non-crystalline In-Zn oxide of metal composition In:Zn = 1:3, Zn atom (bonded to 4 O; 3.73 Å from the defect) at interstitial H (charge -1; as H on metal; nearest metals Zn at 1.6 Å, Zn at 1.7 Å, In at 3.0 Å, Zn at 3.0 Å and In at 3.1 Å) by HSE06 on r2SCAN geometries (remark: such values missed their lab check; a learned potential made the glass; the structure isn't a minimum in HSE06; usually not the lowest form at this charge) => electric quadrupole interaction constant C_Q(⁶⁷Zn) 23.1 MHz
underdense amorphous InGaZnO4 of density 5.24 g/cm³, O atom (neighbours Ga at 1.83 Å (which has 3 O), Ga at 1.84 Å (4 O), Zn at 2.03 Å (4 O); 3.08 Å from the defect) at an O vacancy holding one H (charge 0; as H on metal; the missing O was bonded to 1 In, 1 Ga and 1 Zn; nearest metals In at 1.5 Å, Ga at 1.8 Å, Zn at 2.2 Å, Zn at 3.4 Å and Zn at 3.5 Å) by HSE06 on r2SCAN geometries (remark: not checked against measurements; a learned potential made the glass; this form is never the stable one in HSE06) => isotropic component of the ¹⁷O hyperfine tensor -80.0 MHz, principal ¹⁷O HFCC (smallest in magnitude) -69.0 MHz, ¹⁷O HFC tensor principal value of intermediate magnitude -70.0 MHz, ¹⁷O hyperfine tensor eigenvalue of greatest magnitude -101 MHz